GGA-PBEsol gives rhombohedral GaRbCs2F6 [R-3] an incompressibility of 37 GPa.